Computed values

formula  space group  method  result
Ba3SrO8  Imm2, #44  r²SCAN  harmonic mean of the directional hole effective masses 2.527 m₀; polycrystalline shear modulus in the Voigt-Reuss-Hill approximation 13.76 GPa; isotropic Young's modulus in the Voigt–Reuss–Hill (VRH) scheme 36.84 GPa; max. Γ phonon freq. (computed cell) 903.2 cm^-1; ν_VRH 0.339; longitudinal sound speed in the polycrystalline material 3.592 km s⁻¹
CaMgYWO6  Cm, #8  GGA-PBEsol  formation energy -2.74 eV atom⁻¹